Computed values

a free-standing (010) film of 8 cation layers cut from antipolar orthorhombic (Pbca) HfO2, indexed on a 10.0 × 5.2 × 5.0 Å cell, bare / r²SCAN+rVV10 (remark: not checked against measurements; the k-mesh can miss a band edge) / ionisation energy (mean of both faces): 8.32 eV / electron affinity (mean of both faces): 4.36 eV / theoretical band gap (counting any surface states): 3.96 eV
M-phase (P21/c) Hf₀.₅Zr₀.₅O₂ (111) film with 5 layers of metal ions and vacuum on both sides, alternating Hf/Zr atomic layers, clean surfaces / r²SCAN+rVV10 (remark: the same calculation in HSE06 missed its lab check; the k-mesh can miss a band edge) / ionisation energy (from the bulk band edge, mean of both faces): 7.28 eV
unsupported (010) nanosheet comprising 6 cationic layers of orthorhombic Pca21-ZrO₂, polarization along c, HCl adsorbed on both sides, 1 per side per 27 Å² surface cell / HSE06 on r²SCAN+rVV10 geometries (remark: this method missed its lab check; sensitive to the arrangement of H; the k-mesh can miss a band edge) / ionisation energy (from the bulk band edge, mean of both faces): 9.05 eV
6-cation-layer rutile (P42/mnm) TiO₂(101) slab in vacuum, uncapped, lattice free to relax in plane, pre-relaxation areas / r²SCAN+rVV10 (remark: not checked against measurements; the k-mesh can miss a band edge) / ionisation energy (mean of both faces): 6.98 eV / electron affinity (mean of both faces): 4.58 eV / theoretical band gap (counting any surface states): 2.40 eV